Simulation summary

Zr2La in #63
functional: r²SCAN
plasma energy: 2.62 eV
vF,rms: 3.46 ×10⁵ m/s
electrical resistivity times electron MFP: 27.2 ×10⁻¹⁶ Ω m²
lowest free-carrier plasma energy: 1.48 eV
largest intraband plasma frequency: 3.32 eV
ρλ product along the best axis: 17.4 ×10⁻¹⁶ Ω m²

Cu2LuGdO2Te2 in #99
functional: r²SCAN
E_above_hull: 52 meV per atom
cohesive energy per atom: 5.26 eV/atom
calculated density: 8.39 g/cm^3
formation energy E_f calculated with spin–orbit coupling (SOC): -1.954 eV/atom

SrAgS2O8 in #2
functional: r²SCAN
occupation n_4d per Ag atom: 9.4
occupied Ag 4d band centre relative to the VBM: -2.38 eV
occupation n_3p per S atom: 1.2
occupied S 3p band centre relative to the VBM: -6.42 eV
occupation n_2p per O atom: 4.9
occupied O 2p band centre relative to the VBM: -3.23 eV

SnCo5Sc12 in #71
functional: r²SCAN
average net Bader charge per Co atom: -2.20 e
average net Bader charge per Sn atom: -2.44 e